DFT-HSE06 gives a (101̄2) slab of SrCd₂As₂ in P3̄m1, trigonal (top layer As, then Cd, from the bulk band edges) an IP of 4.50 eV.
DFT-r2SCAN predicts that a (101) slab of ErMn₄Al₈ in I4/mmm, tetragonal (top layer Al, then Al and Mn₂Al₂) has a work function of 4.41 eV.
DFT-HSE06 gives a defect pair of interstitial Cu and a C atom occupying an O lattice site (Cuᵢ–C_O) in baddeleyite-type HfO₂ (remark: a level of C_O–Cu_i may be missing) a total magnetization for charge state q = 0 of 1 μ_B and a total magnetization for charge state q = -1 of 0 μ_B.
DFT-r2SCAN gives the (010) surface of TiCoB3 in Cmcm (ending in Co over B) a specific surface energy of 2.85 J/m2.
r²SCAN with HSE06 band edges gives a C atom occupying an As lattice site (C_As) in Zn₂SnSiAs₄ in I4̄, tetragonal (growth conditions giving the lowest defect formation energy) a formation energy (charge 0, Fermi level at VBM) of 2.90 eV and a formation energy (charge -1, Fermi level at VBM) of 2.93 eV.
r²SCAN with HSE06 band edges predicts that Zn on Ga's site in Mg2GaSbN4 in Pmn21 (in equilibrium with the phases into which the crystal would decompose) has a formation energy (charge +1, Fermi level at VBM) of 2.37 eV, a formation energy (charge 0, Fermi level at VBM) of 1.66 eV and a formation energy (charge -1, Fermi level at VBM) of 2.63 eV.
r²SCAN+rVV10 gives AgSbBr4 in C2/c a distance between the nearest antimony and bromine atoms of 2.60 Å and a distance between the nearest silver and bromine atoms of 2.79 Å.
r²SCAN+rVV10 with HSE06 band edges gives Te on S's site in Cu2HgSiTe3S in Cm (in the growth that favours it most) (remark: Its formation energy is below zero at every Fermi level, so either the crystal takes up this defect in bulk, or a competing phase that would limit it isn't listed) a formation energy with the Fermi level at midgap of -0.17 eV.
r²SCAN+rVV10 with HSE06 band edges predicts that a W self-interstitial (Wᵢ) in 2H-WS₂ (remark: further charges may be stable) has an unpaired-spin count for q = +2 of 0.00, an unpaired-spin count for q = +1 of 1 and an unpaired-spin count for q = 0 of 0.00.
DFT-r2SCAN predicts that the (1-10) surface of Cu2ZnSnSe3S in P1 (ending in ZnSe over CuSe) has a work function of 5.52 eV.
r²SCAN with HSE06 band edges gives an O atom occupying a S lattice site (O_S) in Tb₂S₃ in Pnma, orthorhombic (Wyckoff 4c, x = 0.27, y = 0.25, z = 0.2, in the chemical potential limit that most favors the defect) a formation energy with the Fermi level at midgap of 1.25 eV.
DD-RSH-CAM gives an O atom occupying a N lattice site (O_N) in In₂(CN₂)₃ in R3̄c, rhombohedral (remark: further charges may be stable) a (+1/0) defect level above the top of the valence band of 4.01 eV, a (+1/0) defect level below the bottom of the conduction band of 0.68 eV, a (0/-1) defect level above the top of the valence band of 4.37 eV and a (0/-1) defect level below the bottom of the conduction band of 0.32 eV.
r²SCAN+rVV10 with HSE06 band edges gives an O vacancy defect (Vac_O) in C₆H₇BrO₃ in P2₁2₁2₁, orthorhombic (lattice site 4a (0.18 0.53 0.74), host decomposition products as atomic reservoirs) (remark: Its formation energy is below zero at every Fermi level, so either the crystal takes up this defect in bulk, or a competing phase that would limit it isn't listed) a formation energy with the Fermi level at midgap of -1.23 eV.
DFT-r2SCAN gives a (110) slab of Heusler Fe₂MnSi (top layer Fe₂MnSi, then Fe₂MnSi) an isotropic surface stress f (tensile positive) of -0.3 N/m.
DFT-HSE06 predicts that a Se vacancy defect (Vac_Se) in MgBeSe₂ in I4̄2d, tetragonal (remark: further charges may be stable) has a (+2/+1) defect level above the top of the valence band of 1.89 eV, a (+2/+1) defect level below the bottom of the conduction band of 1.76 eV, a (+1/0) defect level above the top of the valence band of 2.00 eV, a (+1/0) defect level below the bottom of the conduction band of 1.65 eV, a (0/-2) defect level above the top of the valence band of 3.65 eV and a (0/-2) defect level below the bottom of the conduction band of 0.00 eV.
DFT-HSE06 gives an Al-on-P antisite defect (Al_P) in Ca₃AlP₃ in Pnma, orthorhombic (4c position, (x, y, z) = (0.04, 0.25, 0.35)) a (+2/+1) defect level above the top of the valence band of 0.32 eV, a (+2/+1) defect level below the bottom of the conduction band of 1.23 eV, a (+1/0) defect level above the top of the valence band of 0.55 eV, a (+1/0) defect level below the bottom of the conduction band of 1.01 eV, a (0/-1) defect level above the top of the valence band of 0.95 eV and a (0/-1) defect level below the bottom of the conduction band of 0.60 eV.
DFT-r2SCAN predicts that a (001) slab of Sr₂SnO₄ in P4₂/ncm, tetragonal (top layer 2 O, then 2 Sr) has a surface relaxation Δz of the outer O atoms (relative to the slab center, outward positive) of -0.03 Å.
DFT-HSE06 predicts that a (331) slab of vacancy-ordered double perovskite Cs₂TeCl₆ (top layer 2 Cl (out of CsCl₃), then CsCl (out of CsCl₃) and Te, from the bulk band edges) has an IP of 6.86 eV.
r²SCAN+rVV10 with HSE06 band edges gives an O atom occupying a P lattice site (O_P) in GeP₂ in Pbam, orthorhombic (Wyck. 4h, x/a = 0.05, y/b = 0.9, z/c = 0.5) (remark: further charges may be stable) a 300 K emission peak width (FWHM) for capture of a VBM hole by the -1 charge state of 0.27 eV.
DFT-r2SCAN predicts that BaCa₂MgSi₂O₈ in P3̄, trigonal has an E_form of -3.27 eV atom⁻¹.
DFT-r2SCAN gives a (001) slab of YNiSi in Pnma, orthorhombic (top layer Y, then NiSi) a specific surface energy of 1.83 J/m2.
r²SCAN with HSE06 band edges gives a C self-interstitial (Cᵢ) in B₂CS in I4̄2d, tetragonal (growth conditions giving the lowest defect formation energy) (remark: further charges may be stable) a formation energy (charge +2, Fermi level at VBM) of 4.11 eV, a formation energy (charge +1, Fermi level at VBM) of 4.12 eV and a formation energy (charge 0, Fermi level at VBM) of 5.02 eV.
DFT-r2SCAN predicts that a (100) slab of Ca₅Mg₄Rh₄ in I4/m, tetragonal (top layer a half-occupied layer of Ca, then Rh) has an isotropic surface stress f (tensile positive) of 0.6 N/m.
r²SCAN with HSE06 band edges gives an O atom occupying a P lattice site (O_P) in wurtzite BP a (+1/0) defect level above the top of the valence band of 0.02 eV, a (+1/0) defect level below the bottom of the conduction band of 1.69 eV, a (0/-1) defect level above the top of the valence band of 1.62 eV and a (0/-1) defect level below the bottom of the conduction band of 0.09 eV.
r²SCAN+rVV10 with HSE06 band edges gives Te on As's site in RbGe3As3 in Pnma (site 4c at 0.12 0.25 0.42) (remark: further charges may be stable) a 300 K emission peak width (FWHM) for capture of a VBM hole by the -1 charge state of 0.35 eV.
DFT-r2SCAN predicts that a (011) slab of ScFe₂Si₂ in Pbcm, orthorhombic (top layer Sc, then Si, from the bulk band edges) has an EA of 3.97 eV.
r²SCAN+rVV10 predicts that PtS₂ in Pbca, orthorhombic has an energy cost of exfoliation per unit area (ΔE_exf) of 23.5 meV Å⁻², an E_exf of 118 meV atom⁻¹ and a single-layer ionisation potential of 5.89 eV.
DFT-r2SCAN gives the (100) surface of RhO2 in P42/mnm (ending in O over Rh) a surface relaxation Δz of the outer O atoms (relative to the slab center, outward positive) of 0.02 Å.
r²SCAN+rVV10 gives a (010) slab of AgC₂S₂O₆F₆ in P1̄, triclinic (top layer O, then F) an isotropic surface stress f (tensile positive) of 0.0 N/m.
DFT-r2SCAN gives a (100) slab of Sr₂Hf₃O₈ in C2/m, monoclinic (top layer Sr, then 4 O) an isotropic surface stress f (tensile positive) of -0.7 N/m.
r²SCAN with HSE06 band edges predicts that interstitial H (Hᵢ) in anosovite-type Ta₃N₅ (growth conditions giving the lowest defect formation energy) has a formation energy with the Fermi level at midgap of 0.29 eV.
r²SCAN+rVV10 gives AsTe₂ in P3̄m1, trigonal an out-of-plane distance between a layer's outermost nuclei of 3.55 Å, a relaxation strain of the exfoliated layer of -9.1 %, a bulk layer spacing d of 5.42 Å and a shortest interatomic distance between layers of 3.23 Å.